When a Zn atom (bonded to 4 O; 3.90 Å from the defect) at an O vacancy (charge +2; the missing O was bonded to 4 In; nearest metals In at 1.7 Å, In at 2.5 Å, In at 2.7 Å, In at 2.7 Å and Zn at 3.5 Å) in amorphous InZnO_x (In/Zn = 1/1) is calculated with DFT (r2SCAN) (remark: such values missed their lab check; a learned potential made the glass; the structure isn't a minimum in HSE06), the quadrupole coupling C_Q of ⁶⁷Zn is 23.2 MHz and the field-gradient asymmetry η is 0.56.